Crystal  Symmetry  System  Functional  Remark  Work function Φ [eV]
monoclinic As4Fe (001) surface  C2/c  20.7 Å film  DFT (PBEsol)  doubtful  4.9
AsPSi2  -  Ge_{As} (site 2 of 3) in a sheet, 16.7% Ge  DFT (PBE)  -  5.6